Task: estimate the r2SCAN meta-GGA result for an oxygen vacancy in an Mo(110)/m-HfO2(010)/Mo(110) electrode stack (9.1 Å from the electrode's outer plane at interface 2, in the monoclinic HfO2, at a site bonded to 4 Hf, 9.4×10¹³ per cm²) (remark: one site in one model).
Answer: charge state at the electrode's Fermi level 0.00 e, number of Bader electrons that the electrode gains from the defect 0.00 and shortest distance across the vacancy, Hf-Hf 3.36 Å